First-principles data

* BAs [F-43m], under a constant hydrostatic pressure of 4 GPa, in tension along [111], other stresses relaxed, stress and strain counted from the hydrostatic state: DFT (r2SCAN) distance between the B-As neighbours that the load stretches most (at 0% tensile strain) 2.054 Å, distance between the B-As neighbours that the load stretches most (at 1% tensile strain) 2.069 Å, distance between the B-As neighbours that the load stretches most (at 2.5% tensile strain) 2.094 Å, distance between the B-As neighbours that the load stretches most (at 5% tensile strain) 2.138 Å, distance between the B-As neighbours that the load stretches most (at 7.5% tensile strain) 2.188 Å, distance between the B-As neighbours that the load stretches most (at 10% tensile strain) 2.245 Å